We ran r2SCAN on a free-standing 0.97 nm diameter [110] nanowire of Al3Hf (space group I4/mmm) (D022 structure, 24 atoms per repeat, as Al18Hf6) and found that its mean relative bond-length change Δd/d0 on relaxing the ideal bulk-truncated structure is -1.6 % and its maximum wire width measured from nucleus to nucleus is 8.1 Å.